Calculated properties

crystal & symmetry & system & functional & remark & result \\
\hline
TiN(111)/orthorhombic Hf$_{0.5}$Zr$_{0.5}$O$_2$/TiN(111) stack with 5.6 additional O atoms per nm² & - & N atom (bonded to 3 Ti at 1.93 to 2.00 Å and 1 Hf at 2.08 Å; 2.3 Å from the defect's centre; 0.7 Å outside the electrode's outer plane that the polarization points towards) at interstitial F (1.6 Å into the electrode from the electrode's outer plane that the polarization points towards) in a stack & PBEsol ΔSCF on r2SCAN geometries & atoms' shifts narrowly missed their lab check; one small model of the interface; the oxide has a head-to-head domain wall; includes a wider rearrangement of the stack; atoms move off their sites; the defect has rebonded away from its first site & Fermi-level-referenced N 1s binding energy (calibrated with one measured line) 396.28 eV; E$_B$(N 1s) − mean E$_B$(N 1s, defect-free electrode interior) -0.96 eV; N 1s initial-state shift with respect to the average binding energy in the electrode interior of the defect-free stack -1.15 eV; final-state contribution to the N 1s core-level shift relative to the mean line inside the electrode without the defect 0.19 eV \\
pristine hexagonal La$_2$O$_3$(0001) & - & Mo atom (bonded to 6 F, and to O of the surface) of intact adsorbed MoF6, surface coverage 0.83 nm⁻² & r2SCAN+rVV10 & partly dissociated, with a bond stretched by over 18%; at best metastable, as a reacted form is lower; a bond of the surface opens & Mo-F bond length (min) 1.84 Å; Mo-F bond length (max) 2.16 Å; Mo–O(surf) bond length 1.74 Å; z − z(top heavy atom of the adsorbate-free surface) 2.3 Å \\
wurtzite AlN & P63mc & Pt on Al's site, charge -2, spin 1/2, about C1 symmetry, nucleus: Pt with 3 N at 2.06 to 2.18 Å, part of the defect and with the most spin & PBEsol on HSE06 geometries & transition-metal guests' couplings missed their lab check; much of the isotropic part may be the PAW potential's error; the orbital term is left out, and may be large & isotropic hfcc for ¹⁹⁵Pt -617 MHz \\
bare Mo(110) surface & - & band of the torsion of CH3 bonded to three Mo (one mode per cell) at the reacting site after the step OMe* → O* + CH3* (earlier: OMe is adsorbed alone), simulation cell of 1.1 nm² & DFT (PBEsol) & such values missed their lab check in r2SCAN+rVV10; the product may have lower forms & harmonic frequency ω 432 1/cm \\
single Mo adatom on Si(100)-(2×1), with one OH and one H on each dimer, and every OH on the same side of the row & - & reactive adsorption included & HSE06+D3(BJ)//r2SCAN+rVV10 & the same calculation in r2SCAN+rVV10 missed its lab check; may include a change of the surface itself; an atom lies within the surface; it reacts with the surface, and a lower structure may well be missing & −E$_{ads}$, relative to the free atom (positive for stable adsorption) 3.65 eV \\
the reaction SiH3N(CH3)2* → N(CH3)2* + SiH3* on Co/Si-terminated CoSi(100) precovered with 3.4 N(CH3)2 per nm² & - & 1.17 nm² cell & harmonic transition-state theory on RPBE//rev-vdW-DF2 & the barrier may be too high, as the path starts above the reactants' lowest state; may be too fast, as any rise to the separated fragments isn't counted & log10 of the unblocked reaction probability per gas-surface encounter at 300 °C (no blocking by the layer) -27.7 \\
non-crystalline In–Ga–Zn oxide with [In]:[Ga]:[Zn] = 1:3:2 & - & Zn atom (neighbours O at 2.02, 2.03, 2.03 and 2.17 Å; H at 1.83 Å; nearest metal Zn at 2.96 Å; 1.83 Å from the defect) at interstitial H (charge -1; as H on metal; nearest metals Zn at 1.8 Å, In at 2.0 Å, Zn at 2.6 Å, Ga at 2.8 Å and Ga at 2.9 Å) & HSE06 on r2SCAN geometries & such values missed their lab check; a learned potential made the glass; usually not the lowest form at this charge & C_Q(⁶⁷Zn) -7.8 MHz; asymmetry parameter of the nuclear quadrupole interaction 0.27 \\
V_O with added N near the a-HfO$_2$/a-Al$_2$O$_3$ interface & - & distance from interface 1 into the amorphous Al$_2$O$_3$: 0.1 Å & r2SCAN meta-GGA & one site in one model; a metastable level in HSE06; includes a wider rearrangement of the stack; the same calculation in HSE06 missed its lab check & Fermi level above the amorphous HfO$_2$ VBM at which charge states 0 and -1 have equal formation energy 1.43 eV \\
a-SiO$_2$, surface OH number density = 4.1 per nm² & - & etch step (*O)2Si(OH)2 + HF(g) + H2O(g) → (*O)SiF(OH)2 + *OH + H2O(g) (HF breaking the Si-O back bond, with H2O as the proton's relay), initial d(Si–O) = 1.60, 1.63, 1.64, 1.64 Å at one Si site, 1.45 nm² supercell & transition-state theory on rev-vdW-DF2//r2SCAN+rVV10 & r2SCAN+rVV10 missed its lab check on barriers; one patch of a glass that a learned potential made; one site of one small amorphous model; the surface is metastable, as it has a lower form & common logarithm of the elementary-step rate constant in s⁻¹ at 25 °C, referenced to the adsorbed state -5.2; common logarithm of the elementary-step rate constant in s⁻¹ at 250 °C, referenced to the adsorbed state 1.9; common logarithm of the elementary-step rate constant in s⁻¹ at 600 °C, referenced to the adsorbed state 5.7 \\
Sn diffusion along the coincidence interface of Cu(111) with bcc Ta(110) & - & 14:10 surface unit cells, twist angle 10.2°, in-plane strain in Ta of 3.1% and -2.7% & r2SCAN meta-GGA & this method missed its lab check; an idealized interface; may depend on the cell's width & E$_a$ along [$\bar{1}$01], with any defect formation energy included 1.64 eV; E$_a$ along [1$\bar{2}$1], with any defect formation energy included 1.64 eV; change in diffusion activation energy from bulk to boundary (direction of lowest activation energy) -0.04 eV; difference between grain-boundary and bulk activation energies plus segregation energy (lowest-barrier direction) -0.52 eV \\
rutile TiO2 & P42/mnm & Mn on Ti's site, net spin 4 μB at charge -1 and 5 μB at charge -2 & DD-r2SCAN & depends on the cell's size & E(-1/-2) - E$_{VBM}$ 2.43 eV; E$_{CBM}$ - E(-1/-2) 1.04 eV \\
theta-alumina & C2/m & silicon substitutional on aluminum neighboring a silicon substitutional on aluminum (SiAl–SiAl), charge +1, spin 1/2, on the Al site with 4 O at a mean 1.77 Å and the Al site with 4 O at a mean 1.77 Å, about Cs symmetry, nucleus: Al with 6 O at 1.85 to 1.99 Å, 3.28 Å from the atom with the most spin, mean of 2 alike & HSE06 hybrid DFT & this charge is never the stable one & aluminum-27 nuclear quadrupole coupling eQV_zz/h 4.21 MHz; nuclear quadrupole coupling asymmetry η 0.11; site spin magnetisation (Voronoi-cell integration) 0.008 electrons; s-projected spin magnetization within the atom's PAW sphere 0.003 electrons; p contribution to the site's PAW-sphere spin magnetisation 0.003 electrons; atomic d spin population ρ$_d$ (PAW sphere) 0.001 electrons \\
atomic Cl adsorbate on the Si termination of NbSi$_2$(10$\bar{1}$2) after preadsorption of F to an areal density of 13.7 atoms/nm² & - & A = 1.53 nm² & rev-vdW-DF2 & this method missed its lab check on clean surfaces; the surface itself rearranges; may include a further rebuilding of the surface & binding energy to the surface (negative if bound) -3.17 eV; ΔE$_{ads}$ relative to the clean surface (positive = weaker adsorption) 0.55 eV \\
3R-molybdenum disulfide & - & bismuth substitutional on molybdenum (BiMo) & DD-RSH-CAM & a charge may not be stable; this method missed its lab check on levels & zero-phonon energy for hole capture at a centre of charge -2 1.10 eV; d$_{FC}$ (hole capture, initial charge state -2) 0.07 eV; luminescence band maximum for radiative capture of a hole by the defect with charge -2 1.04 eV; full width at half maximum of the emission band at room temperature for hole capture at charge -2 0.14 eV \\
monoclinic hafnium oxide & P2$_1$/c & mercury substitutional on hafnium (HgHf), charge -3, spin 1/2, about C1 symmetry, nucleus: O with 3 Hf at 2.03 to 2.15 Å, 2.55 Å from the atom with the most spin & HSE06 hybrid DFT & this charge is never the stable one & p contribution to the site's PAW-sphere spin magnetisation 0.023 electrons \\
the reaction CH3O* → CH3* + O* on Ir(100) & - & - & optB88-vdW//rev-vdW-DF2 & the same calculation in rev-vdW-DF2 missed its lab check & activation energy from the adsorbed reactant 1.67 eV \\